Computed values

HSE06 with spin–orbit coupling run on Ge/In0.0625Al0.6875Ga0.25As0.0625P0.75Sb0.1875 on GaAs(110) (remark: this method failed a lab check: barrier for electrons) finished: barrier height for electrons going from the first layer to the second layer = -0.00353 eV
r²SCAN+rVV10 with HSE06 band edges run on monoclinic ZrS3(001)/tetragonal WO3(001) heterostructure finished: barrier height for holes going from the film to the substrate = 1.74 eV, barrier height for electrons going from the substrate to the film = 2.04 eV
r²SCAN+rVV10 run on 2D heterostructure TiNBr/CdPSe3 finished: binding energy per unit area = 11.3 meV/Å^2, interlayer distance = 3.53 Å, interface dipole Δ = 0.00883 eV
r²SCAN+rVV10 run on hexagonal MoN(11-20)/orthorhombic BiNbO4(010) (remark: this method failed a lab check: work of separation) finished: work of separation (WoS) = 1.58 J/m2